Calculated properties

At the hybrid DFT (HSE06) level, a Pt dopant on a Zn site (Pt_Zn) in sphalerite zinc telluride shows a distance from the Pt atom to its nearest neighbour, Te (charge -2) of 2.57 Å and a displacement of the Pt atom from the lattice site (charge -2) of 0.03 Å.